Calculated properties

Within LAK on r2SCAN geometries, an In atom (with a share of the trapped electrons; neighbours O at 2.10, 2.26, 2.31, 2.42 and 2.53 Å; nearest metal Zn at 2.70 Å; 2.94 Å from the defect) at interstitial H (charge -1; as a hydroxyl; nearest metals Zn at 2.5 Å, In at 2.9 Å, Ga at 3.3 Å, Ga at 3.4 Å and Zn at 3.6 Å) in reduced-density amorphous InGaZnO4 (ρ = 4.75 g cm⁻³) (remark: such values missed their lab check, which had only other elements; a learned potential made the glass; it may ionize in a larger cell; metals trap two of the electrons, and in HSE06 such forms are almost never as stable as charge +1) is found to have a quadrupole coupling constant C_Q of ¹¹⁵In of -350 MHz and a η (EFG) of 0.58.